wurtzite InN in P63mc, (11-20) surface, 3.5 Å film / DFT-LDA / conduction band minimum below the vacuum level: 4.68 eV [measured: InN (P63mc): electron affinity 5.8 eV]
monoclinic MgO3Sn in C2/m, monoclinic, (001) slab, thickness t = 6.0 Å / GGA-PBE / conduction band minimum below the vacuum level: 5.01 eV
tetragonal PbSe2Sn in P4/nmm, tetragonal, (100) slab, thickness t = 6.5 Å / SCAN / conduction band minimum below the vacuum level: 4.08 eV
hexagonal BrCa2Sb in P-6m2, hexagonal, (11-20) slab, thickness t = 10.6 Å / AM05 / conduction band minimum below the vacuum level: 2.72 eV